An O atom (bonded to 2 In, 1 Ga and 1 Zn; 3.77 Å from the defect) at an O vacancy (charge +2; the missing O was bonded to 2 In, 1 Ga and 1 Zn; nearest metals In at 2.3 Å, Zn at 2.4 Å, In at 2.5 Å, Ga at 2.8 Å and Zn at 3.3 Å) in amorphous form of InGaZnO4 was studied in HSE06 on r²SCAN geometries (remark: such values missed their lab check; a learned potential made the glass), where its ¹⁷O quadrupolar coupling constant C_Q equals 1.60 MHz.